Within r²SCAN, Cu₂ZnSiTe₂Se₂ in Fmm2, #42 is found to have a strongest infrared line of 342 cm-1, a strongest infrared line's intensity of 353 km/mol, a total infrared intensity of 1335 km/mol and a highest polar longitudinal frequency of 381 cm-1.
potassium pentafluorotellurate (KTeF₅) in Pbcm, #57 was studied in r²SCAN, where its electron Frohlich coupling equals 4.65, its electron polaron binding equals 207 meV, its electron polaron mass equals 3.3 m_e, its hole Frohlich coupling equals 8.63 and its mean longitudinal polar phonon equals 42 meV.